Calculated properties

Hf3TiC3N (Amm2) / DFT (LDA) (remark: doubtful: it includes the strain energy of another functional's geometry) / enthalpy of formation -1.31 eV atom⁻¹
MnN (I4/mmm), +1% biaxial strain in the (100) plane / DFT (PBEsol) / electronic DOS in a window of about ±0.4 eV centered on the Fermi energy 0.521 states/eV per atom / largest single-site spin moment (m_max) 2.818 μB / strain-induced change in total energy 2.377 meV/atom / average in-plane normal stress (+ tensile, − compressive) 4.527 GPa [measured: unstrained MnN (θ, tetragonally distorted rocksalt, I4/mmm): ordered moment = 3.3 μB (for Mn, 298 K, neutron powder diffraction)]
AuGa (Pnma) / DFT (r2SCAN) / Debye characteristic temperature from elastic data 217.0 K
Cd8S5Se2Te (P3m1) / PET-OMat-S (machine-learned potential) / bulk modulus B_0 48 GPa